DFT results

We ran BLYP on NaCl-type terbium(III) nitride and found that its lattice constant a is 5.002 Å. As measured, it has a = 4.92 Å.
When hexagonal SrIn2As2 in P63/mmc, #194 is calculated with HSE06+D3, the computed band gap is 0.47 eV.